intermetallic IrRh2Co4 (Imm2); BEEF-vdW; average DOS within approximately ±0.4 eV of the Fermi level: 1.323 states/eV per atom; degree of spin polarisation around E_F: -23.98 %; largest local spin magnetic moment μ_spin: 1.743 Bohr magnetons
Sr2AuCu3As4 (strontium gold copper arsenide) (P-4m2); AM05; average DOS within approximately ±0.4 eV of the Fermi level: 0.343 states/eV per atom
intermetallic Yb3Pd4 (R-3), neutral helium interstitial, 28-atom supercell; r2SCAN; average DOS within approximately ±0.4 eV of the Fermi level: 0.330 states/eV per atom
intermetallic V15Rh (Pm-3m); PBEsol; average DOS within approximately ±0.4 eV of the Fermi level: 1.399 states/eV per atom
intermetallic PtAgCu8Al2 (P1); PBEsol; average DOS within approximately ±0.4 eV of the Fermi level: 0.278 states/eV per atom
Li3SrTa4O12 (lithium strontium tantalum oxide) (Im-3), zinc on the lithium site, on 1 of 6 sublattice sites; HSE06; average DOS within approximately ±0.4 eV of the Fermi level: 0.150 states/eV per atom
La2Pt3AgGe4 (lanthanum platinum silver germanide) (C222), gallium on the germanium site (site 3 of 3), on 1 of 12 sublattice sites; optB88-vdW; average DOS within approximately ±0.4 eV of the Fermi level: 0.469 states/eV per atom
intermetallic PtPd3 (P-6m2), gallium on the platinum site, on 1 of 9 sublattice sites; r2SCAN; average DOS within approximately ±0.4 eV of the Fermi level: 1.528 states/eV per atom
enargite-type Cu3SbS4; SOGGA; average DOS within approximately ±0.4 eV of the Fermi level: 0.263 states/eV per atom
intermetallic RhPdNiAl (F-43m), neutral palladium antisite on the aluminum site, 32-atom supercell; r2SCAN; average DOS within approximately ±0.4 eV of the Fermi level: 0.689 states/eV per atom; degree of spin polarisation around E_F: -61.71 %; largest local spin magnetic moment μ_spin: 1.023 Bohr magnetons
NiTa2Se6 (nickel tantalum selenide), bismuth on the selenium site (site 2 of 3) in a sheet, on 1 of 18 sublattice sites; r2SCAN+SOC; average DOS within approximately ±0.4 eV of the Fermi level: 0.234 states/eV per atom
MoPt2-type WPt2, calcium on the platinum site, 25% Ca doping; LDA; average DOS within approximately ±0.4 eV of the Fermi level: 0.723 states/eV per atom
intermetallic Hf2Pt9Bi (P4/mmm), neutral vacancy on the platinum sublattice (site 1 of 4), 24-atom supercell; r2SCAN; average DOS within approximately ±0.4 eV of the Fermi level: 0.407 states/eV per atom
CoNi2AuN (cobalt nickel gold nitride) (P2/m), oxygen on the nitrogen site, on 1 of 6 sublattice sites; PBEsol; average DOS within approximately ±0.4 eV of the Fermi level: 1.125 states/eV per atom; degree of spin polarisation around E_F: -46.18 %; total spin magnetic moment of the cell: 11.4 Bohr magnetons; largest local spin magnetic moment μ_spin: 1.379 Bohr magnetons
Mo2AlC (molybdenum aluminum carbide) (R3m), boron on the carbon site, 25% B doping; HSEsol+SOC; average DOS within approximately ±0.4 eV of the Fermi level: 0.376 states/eV per atom
RuIr3 (I4/mmm), Fe substituting for Ir (site 2 of 2), 1 in 24; HSE06; average DOS within approximately ±0.4 eV of the Fermi level: 0.629 states/eV per atom; degree of spin polarisation around E_F: -1.99 %; largest local spin magnetic moment μ_spin: 3.626 Bohr magnetons
intermetallic Ta4Cr7Mo (P2/m), two widely spaced dopants; r2SCAN; average DOS within approximately ±0.4 eV of the Fermi level: 0.956 states/eV per atom; pair binding energy (negative = bound): -0.007 eV
Pt4S3Se3Te2 (P1); MS-B86bl; average DOS within approximately ±0.4 eV of the Fermi level: 0.274 states/eV per atom
S2 Te3 Y6 Zn1 (C2/m), neutral tellurium antisite on the yttrium site (site 2 of 2), 36-atom supercell; HSE06; average DOS within approximately ±0.4 eV of the Fermi level: 0.296 states/eV per atom
intermetallic Mg3Rh2PdIn3 (P-62m); r2SCAN+rVV10; average DOS within approximately ±0.4 eV of the Fermi level: 0.416 states/eV per atom
Sc5ZrP6 (scandium zirconium phosphide) (C2/m); r2SCAN (remark: doubtful); average DOS within approximately ±0.4 eV of the Fermi level: 0.197 states/eV per atom
Ta4TiC5 (tantalum titanium carbide) (R-3m); HSE03; average DOS within approximately ±0.4 eV of the Fermi level: 0.264 states/eV per atom
AgNi5Se8 (silver nickel selenide) (I-4m2); SG4; average DOS within approximately ±0.4 eV of the Fermi level: 0.660 states/eV per atom
intermetallic Sc2Pd5Au5 (C2/m), neutral vacancy on the gold sublattice (next to 2 Au, 8 Pd and 2 Sc), 36-atom supercell; WC; average DOS within approximately ±0.4 eV of the Fermi level: 0.337 states/eV per atom
Rh3Pt (I4/mmm), neutral Rh vacancy (site 2 of 2), 32-atom cell; HSE06; average DOS within approximately ±0.4 eV of the Fermi level: 1.021 states/eV per atom
LaRuSi2 (lanthanum ruthenium silicide) (P21/m), yttrium on the lanthanum site, on 1 of 8 sublattice sites; r2SCAN+SOC; average DOS within approximately ±0.4 eV of the Fermi level: 0.388 states/eV per atom
intermetallic RuRhGa2 (P4/mmm); PBEsol; average DOS within approximately ±0.4 eV of the Fermi level: 0.462 states/eV per atom
intermetallic Co2Al5 (P63/mmc), copper on the cobalt site (6-fold site), on 1 of 8 sublattice sites; r2SCAN-L; average DOS within approximately ±0.4 eV of the Fermi level: 0.303 states/eV per atom
Ca3AlO (Pm-3m); HSE06; average DOS within approximately ±0.4 eV of the Fermi level: 0.449 states/eV per atom
HfIrGe (hafnium iridium germanide) (Pnma); SG4; average DOS within approximately ±0.4 eV of the Fermi level: 0.527 states/eV per atom
intermetallic Ti6AuGa5 (Immm), tantalum on the titanium site (next to 2 Au, 6 Ga and 4 Ti), on 1 of 18 sublattice sites; PBEsol; average DOS within approximately ±0.4 eV of the Fermi level: 0.795 states/eV per atom
ZrTi2PdSi4 (zirconium titanium palladium silicide) (Pm); r2SCAN; average DOS within approximately ±0.4 eV of the Fermi level: 0.456 states/eV per atom